Simulation summary

At the SOGGA11 level, substitutional W on the Ti site in ramsdellite TiO$_2$ (Pnma) (1 in 8) (remark: doubtful: the moment doesn't fit the electron count, so bands are partly filled on this k-mesh) shows a net spin moment of the cell of 1.519 μB and a largest spin moment on one atom of 0.355 μB.
According to optPBE-vdW, TiWCoNi (Pmmm) has a volume of 13 Å³/atom.